r2SCAN predicts that Ca substituting for Mg in MgYSn2 (P4/mmm) (1 in 8) has a density of states within about 0.4 eV of the Fermi level of 0.461 states/eV per atom.
PBEsol gives monoclinic Pd4NiCu2 (C2/m) a density of states within about 0.4 eV of the Fermi level of 1.196 states/eV per atom, a spin polarisation near the Fermi level of -26.44 %, a largest spin moment on one atom of 0.672 μB and an energy of mixing from Cu2Pd5 and Cu2Ni5 in the C2/m structure of 10.61 meV/atom.
HSE12s gives a neutral indium antisite on the titanium site (In(Ti)) in cubic InRhRuTi (F-43m) (32-site supercell) a density of states within about 0.4 eV of the Fermi level of 0.133 states/eV per atom.
r2SCAN predicts that barium at the strontium position (Ba(Sr)) (next to 6 P and 8 Pd) in orthorhombic Pd3Sr2P3 (Immm) (substituted fraction x = 1/8) has a density of states within about 0.4 eV of the Fermi level of 0.346 states/eV per atom.
r2SCAN-L gives Hf3Ir (Pm-3n) a density of states within about 0.4 eV of the Fermi level of 1.105 states/eV per atom.
TM predicts that tetragonal Au4Pd2Ca (I4/mmm) has a density of states within about 0.4 eV of the Fermi level of 0.375 states/eV per atom.
r2SCAN+rVV10 predicts that iridium at the platinum position (Ir(Pt)) (next to 1 Al, 7 Ni and 4 Pt) in monoclinic AlNi5Pt6 (C2/m) (8.33% Ir doping) has a density of states within about 0.4 eV of the Fermi level of 0.873 states/eV per atom, a spin polarisation near the Fermi level of -52.13 %, a net spin moment of the cell of 12.49 μB and a largest spin moment on one atom of 0.987 μB.
MS-PBEl gives Pt5Ge (C2/m) a density of states within about 0.4 eV of the Fermi level of 0.796 states/eV per atom.
PBEsol gives a neutral bismuth vacancy (V(Bi)) in cubic BiPdTi6 (Pm-3) (32-site supercell) a density of states within about 0.4 eV of the Fermi level of 1.258 states/eV per atom.
v2-sregTM predicts that osmium at the ruthenium position (Os(Ru)) in tetragonal Ru4YP2 (P4_2/mnm) (substituted fraction x = 1/16) has a density of states within about 0.4 eV of the Fermi level of 0.743 states/eV per atom.
LDA predicts that indium at the aluminum position (In(Al)) (next to 6 Al, 2 Ir and 5 Pd) in rhombohedral Al4Pd3Ir (R3) (substituted fraction x = 1/16) has a density of states within about 0.4 eV of the Fermi level of 0.381 states/eV per atom.
HSE06 predicts that a neutral iridium antisite on the tantalum site (Ir(Ta)) (next to 10 Ir and 2 Ta) in orthorhombic Ir5Ta3 (Cmmm) (32-site supercell) has a density of states within about 0.4 eV of the Fermi level of 0.438 states/eV per atom.
r2SCAN gives a neutral platinum antisite on the aluminum site (Pt(Al)) (4-fold site) in tetragonal Al2PdPtCa (P4/nmm) (30-site supercell) a density of states within about 0.4 eV of the Fermi level of 0.424 states/eV per atom.
r2SCAN+SOC predicts that a neutral platinum vacancy (V(Pt)) in hexagonal Al3PtCa2 (P6_3/mmc) (36-site supercell) has a density of states within about 0.4 eV of the Fermi level of 0.368 states/eV per atom.
PBEsol gives a neutral N-on-Ga antisite in Sc3GaN (Pm-3m) (35-atom cell) a density of states within about 0.4 eV of the Fermi level of 0.559 states/eV per atom.
r2SCAN+rVV10 gives indium at the palladium position (In(Pd)) in tetragonal AlGa4Pd (I4/mcm) (substituted fraction x = 1/4) (remark: doubtful) a density of states within about 0.4 eV of the Fermi level of 0.270 states/eV per atom.